- the gas-phase dissociative ionization e⁻ + SiI(OMe)3 → SiI(OMe)2 + OCH3⁺ (rearranged) + 2 e⁻: PBE0-D3(BJ)//ωB97X-D3(BJ) (remark: not checked against measurements) E<sub>th</sub> (thermochemical, 0 K) 12.16 eV
- anatase cell of 16 TiO<sub>2</sub> units in which erbium replaces 2 of the titanium atoms and 1 oxygen atom is missing, relaxed to zero stress, lowest-energy configuration sampled, SG P1, axes as in ideal anatase, a ≤ b: GGA-PBEsol (remark: the same calculation in r2SCAN+rVV10 missed its lab check; the anatase cell is probably only metastable; functionals disagree on whether it's polar; the cell is polar, so this may be a frozen ferroelectric's response) soft-mode frequency along the a axis 237 cm-1, soft-mode frequency ω<sub>s</sub> in the b direction 245 cm-1, c-axis soft-mode frequency 350 cm-1, a-axis soft-mode contribution normalized to the a-axis ionic dielectric constant 0.28, fraction of the b-axis ionic permittivity due to the soft mode 0.25, soft-mode fraction of the ionic dielectric constant along c 0.11
- polar o-ZrO<sub>2</sub> with 6.25% of the cations replaced by Ce, film orientation (001), +1% biaxial strain, single quasi-random Zr<sub>30</sub>Ce<sub>2</sub>O<sub>64</sub> supercell, lowest unconstrained path located for switching 32 formula units: DFT-LDA (remark: not checked against measurements) switching barrier E<sub>b</sub> 31.0 meV per formula unit
- Hf<sub>0.5</sub>Zr<sub>0.5</sub>O<sub>2</sub> in the monoclinic P21/c phase with cation-site fractions of 6.25% Al and 3.12% Si and a compensating O-site vacancy fraction of 1.56%, fully relaxed Zr<sub>15</sub>Hf<sub>14</sub>Al<sub>2</sub>SiO<sub>63</sub> supercell, one special quasi-random structure: HSE06 on r2SCAN+rVV10 geometries (remark: not checked against measurements; the polar phase is strongly distorted) highest occupied electronic level measured from that of the polar Pca2_1 structure, with energies lined up at the anions 0.08 eV, ΔE<sub>CBM</sub> vs polar Pca21 phase (anion alignment) 0.29 eV
- wurtzite GaN with 8.33% Li and 16.7% Si on the cation sublattice, σ = 0, monodomain, single SQS configuration, Ga<sub>36</sub>Si<sub>8</sub>Li<sub>4</sub>N<sub>48</sub>: DFT-LDA (remark: the same calculation in r2SCAN+rVV10 missed its lab check) piezoelectric charge constant d33 2.9 pm/V, piezoelectric charge constant d31 -1.4 pm/V, piezoelectric charge constant d15 -3.2 pm/V, d33,f (clamped film, along c) 2.19 pm/V
- bare Ru(0001), reaction RuO4 → RuO3* + O* at a full inhibitor layer of 1,2,4-triazole (bound by triazole → C2H3N3*; 3.8 per nm²), 1.57 nm² cell, gas at 10 Pa: transition-state theory on optB88-vdW//r2SCAN+rVV10 (remark: not checked against measurements; no saddle was found; the product can fall back, so it assumes a further step that takes 1 s; the products lie above the transition state; with estimated vibrations) log10 of the net rate per site in s⁻¹ at 150 °C, ignoring competing reactions -5.8, log10 of the net rate per site in s⁻¹ at 250 °C, ignoring competing reactions -4.7, log10 of the net rate per site in s⁻¹ at 350 °C, ignoring competing reactions -4.0
- SiH<sub>2</sub>Cl<sub>2</sub> adsorbate on a clean amorphous InGaZnO<sub>4</sub> substrate, associative (non-dissociative) adsorption at 0.86 nm⁻²: rev-vdW-DF2//r2SCAN+rVV10 (remark: not checked against measurements; one small patch, and a learned potential made the glass; at best metastable, as a reacted form is lower in r2SCAN+rVV10) energy of adsorption, negative when adsorption is favorable -0.79 eV
- (-111) facet of monoclinic HfO<sub>2</sub> bearing 2.3 terminal and 2.3 bridging hydroxyl (OH) groups per square nanometer, reaction aniline → NHPh* + H* (by N-H scission), 1.31 nm² supercell, gas pressure 10 Pa: transition-state theory on optB88-vdW//r2SCAN+rVV10 (remark: r2SCAN+rVV10 missed its lab check on sticking probabilities; the adsorbed and transition states count from slightly different forms of the surface; the reference surface relaxed to a lower form; the surface rearranged as it relaxed; with estimated vibrations) log10 k<sub>fwd</sub> (k<sub>fwd</sub> in s⁻¹, adsorbed reactant) at 250 °C 4.8